Computed values

| Crystal | Symmetry | Case | Functional | Remark | Result | measured |
|---|---|---|---|---|---|---|
| YScGaN3 | No. 156 | at the lattice parameters of YScInN3 | PW91 | - | hole conductivity effective mass (directional harmonic mean) 0.610 mₑ | - |
| Ta2AsP | No. 44 | - | rev-vdW-DF2 | doubtful: the average over energy may be far from the value at the Fermi level itself, and can even change the other way | electronic DOS in a window of about ±0.2 eV centered on the Fermi energy 0.139 states/eV per atom | - |
| InScO3 | No. 194 | biaxial ε∥ = +1.5%, (0001) plane | MACE-MPA-0 (machine-learned potential) | - | average volume per atom 13.4 Å³/atom | - |
| Ba2SnTiO6 | No. 123 | biaxial ε∥ = -3%, (001) plane | PET-MAD-S 1.6 (machine-learned potential) | - | average volume per atom 12.9 Å³/atom | - |
| Zn3CdS2SeTe | No. 8 | - | r²SCAN | - | shortest center-to-vertex distance in the Te coordination polyhedron 2.577 Å; longest Te–X distance (X = first-shell neighbor) 2.728 Å | - |
| MgPb4S3Se2 | No. 8 | - | PBE | - | unit cell dimension a 13.97 Å; unit cell dimension b 4.195 Å; cell parameter along the c axis 10.45 Å; mass per unit volume 6.908 g/cc; ⟨dNN⟩ 2.819 Å; lattice angle β of the conventional cell 119.6 ° | - |
| MgCu2 | No. 139 | - | PET-OMat-S (machine-learned potential) | - | formation enthalpy -0.06 eV atom⁻¹ | MgCu2 (MgCu2 type (C15), Fd-3m): formation enthalpy -33.9 kJ/mol (298 K) |
| RbNbF3 | No. 221 | external pressure of 12 GPa | PBE | - | average volume per atom 14.6 Å³/atom | - |